First-principles data

HSE06+D3(BJ) gives a (V_O + 2H) defect near the interface of amorphous HfO₂ with a WS₂ monolayer (a-HfO₂ side of interface 1, d = 1.1 Å) (remark: one site in one model; one charge is only metastable; this method missed its lab check) a transition level above valence band of monolayer WS2 (+2/+1) of 3.69 eV and a transition level above valence band of monolayer WS2 (+2/0) of 2.45 eV.